{"formula": "cubic VAu7", "sg": "Fm-3m", "xc": "PET-OMat-S (machine-learned potential)", "shear modulus (Hill average) [GPa]": 16.26, "Young's modulus (Hill average) [GPa]": 46.84, "elastic constant C11 [GPa]": 144.4, "elastic constant C12 [GPa]": 125.0, "elastic constant C44 [GPa]": 22.94, "Poisson's ratio (Hill average)": 0.441}